NaHg2GaPo4 (space group I-42m) by r2SCAN+rVV10 → magnetic moment per atom 0.00 μB/atom
TiTaIrPtGe2 (space group R3m) by HSE06 hybrid DFT → calculated smallest direct gap 1.91 eV, mass per unit volume 11.99 g/cm^3, signed distance to the hull of all other phases (positive above) 9 meV atom⁻¹
La2NiIrB2 (space group P21) by DFT (PBEsol) → formation energy from the elements -0.52 eV atom⁻¹
NiGeO3 (space group R-3) by r2SCAN+U+rVV10 → magnetic moment per atom 0.00 μB/atom
vanadium monoselenide (space group P63/mmc) by HSE06 hybrid DFT → calculated smallest direct gap 2.97 eV
NaSb (space group P21/c) by HSE06 hybrid DFT → calculated E_gap 0.90 eV; vs experiment: band gap 0.82 eV
Sc6Ti2N7 (space group Fm-3m) by r2SCAN meta-GGA → formation energy from the elements -1.94 eV atom⁻¹
PbGaSbO6 (space group P42nm), temperature: 300, bands: hse06, carriers: electrons, doping: 19 by derived from HSE06 and from r2SCAN's bands fitted to HSE06's (with spin-orbit coupling) → calculated band gap including spin-orbit coupling 1.81 eV
ordered Ga0.2Al0.8P (space group R3m) by r2SCAN+rVV10 → formation energy from the elements -0.69 eV atom⁻¹
InNb3S6 (space group P-62m) by r2SCAN meta-GGA → current spin polarization P (majority minus minority) 0.00 %, minimum plasma energy ħω_p over all directions 2.22 eV, intraband plasma frequency maximised over crystal directions 2.50 eV, bulk resistivity times mean free path, ρ_0λ 30.3 10⁻¹⁶ Ω m², resistivity times electron mean free path along the axis where the product is smallest 27.7 10⁻¹⁶ Ω m², (ρλ)_max (worst axis) 37.3 10⁻¹⁶ Ω m²
SrAl2O4 (space group C2) by r2SCAN+rVV10 → mass per unit volume 3.58 g/cm^3, signed distance to the hull of all other phases (positive above) 15 meV atom⁻¹, cohesive energy of the solid 6.31 eV atom⁻¹
ZnMnS2 (space group P-4m2), temperature: 300 by Boltzmann equation in the hybrid HSE06 (remark: without scattering by spins) → average lattice thermal conductivity at 300 K (HSE06) 24.3 W/(m·K), phonon thermal conductivity κ_ph in the direction where it is lowest, from the Boltzmann equation with HSE06 at 300 K 23.85 W/(m·K), lattice thermal conductivity anisotropy ratio κ_max/κ_min at 300 K (BTE, HSE06) 1.03